Computed values

| crystal | space group | case | functional | remark | result |
|---|---|---|---|---|---|
| CaWO4 | I41/a | -3% biaxial strain in the (001) plane, other dimensions held | HSE06@PBE | - | calculated energy gap 5.83 eV |
| Hf₄SSeTe₆ | - | 2D slab, keeping the Mo₄SSeTe₆ lattice | r²SCAN+D3(BJ) | - | density of electronic states g(E) within roughly 0.2 eV on either side of the Fermi level 0.388 states/eV per atom |
| ZrPtS₄ | P2/m, #10 | -1% (100) biaxial strain | DFT-LDA | - | strain-induced change in total energy 1.835 meV per atom; avg. in-plane stress (+ = tension) -1.608 GPa |
| GaB₄P₅ | Cm, #8 | - | LAK | - | calculated energy gap 0.96 eV |
| Ag₂MgZnH₆ | Fm3̄m, #225 | - | DFT (PBE) | doubtful: it includes the strain energy of another functional's geometry | formation energy from the elements 0.45 eV per atom |
| delta-WN | P-6m2 | +0.8% biaxial strain in the (0001) plane | DFT (PBEsol) | - | lowest q = 0 optical phonon frequency ν_opt (minus sign if imaginary) 471.6 cm^-1 |
| Cd2HgZnS4 | P3m1 | P3m1 order with 40% unlike pairs | revPBE | doubtful: it includes the strain energy of another functional's geometry | energy measured from that of the P3m1 ordering with an unlike-pair fraction of 20% 0.957 meV per atom |
| YBiAl₂O₆ | I4̄2m, #121 | - | rVV10+U | - | calculated energy gap 2.66 eV |